Calculated properties

DFT (PBE) gives the (001) surface of Cu2Sb-type MnAlGe (P4/nmm) (17.5 Å film) a net moment of 0.71 μB per atom.
DFT-LDA gives a two-dimensional crystal of ordered GaTe$_{0.5}$Se$_{0.5}$ (P6$_{3}$mc) (2L) (remark: doubtful) an electron affinity of 4.66 eV.
DFT (PBE) predicts that ordered AlP$_{0.5}$As$_{0.25}$Sb$_{0.25}$ (11$\bar{2}$0) (R3m) (film thickness 6.1 Å) has an ionization potential of 5.12 eV.
r2SCAN+D3(BJ) gives NbMoS4 (Cm) (remark: doubtful) a density of states within about 0.4 eV of the Fermi level of 0.409 states/eV per atom.
SevenNet-l3i5+D3(BJ) (machine-learned potential) gives AuAgNa$_{6}$O$_{2}$ (Fm$\bar{3}$m) a shear modulus (Hill average) of 20.55 GPa, a Young's modulus (Hill average) of 51.48 GPa, a highest zone-centre vibration of the computed cell of 324.0 cm⁻¹ and an energy of mixing from Na3AuO and Na3AgO in the Pm-3m structure of 1.441 meV/atom.
DFT (PBEsol) gives TiVO$_{4}$ (Cmmm) a density of states within about 0.4 eV of the Fermi level of 0.436 states/eV per atom, a spin polarisation near the Fermi level of 90.10 % and a largest spin moment on one atom of 0.923 μB.
MACE-MPA-0 (machine-learned potential) predicts that a lead-for-gallium substitution ($\mathrm{Pb_{Ga}}$) (site 1 of 2) in ordered Ga$_{0.5}$Al$_{0.5}$N (P3m1) (1 out of 8) has a substitution energy of 4.01 eV.
rev-vdW-DF2 predicts that a sheet of PbSnO2 (P21/m) (1 layer) has a cleavage energy of 0.35 J/m².